Simulation summary

β-Si3N4(0001) carrying 6.0 Si–H/nm² and 6.0 NH/nm², one impact of a neutral 50 eV Ar atom, normal-incidence trajectory, lateral offset 0.10 Å from H (0.6 Å above top) and 0.53 Å from N (0.2 Å below top), T = 0 K by r²SCAN molecular dynamics (remark: one trajectory, not a mean) -> highest recoil energy among the slab's hydrogen atoms 5.84 eV
α-cristobalite SiO2(101) with 2.4 OSiMe3 and 2.4 OH per nm², one impact of a neutral 50 eV Ar atom, incident along the normal, on a line that passes 1.79 Å from H 0.4 Å above the top and 1.19 Å from H 0.1 Å below the top, slab at 0 K by r²SCAN molecular dynamics (remark: one trajectory, not a mean) -> highest recoil energy among the slab's hydrogen atoms 1.15 eV, highest recoil energy among the slab's carbon atoms 1.00 eV